Calculated properties

atomic Rh adsorbed on Si-terminated MnP-type RhSi(011) (axes b < a < c) precovered with 7.6 Cl per nm², 1.58 nm² cell | rev-vdW-DF2 (remark: the surface itself rearranges) | shortest bond from adsorbate Rh to surface Si 2.26 Å | shortest bond from adsorbate Rh to surface Rh 2.64 Å